Computed values

1. lanthanum cobalt nickel oxide La4Co3NiO10 (space group P-1): PBEsol net magnetization 0.3 μB per atom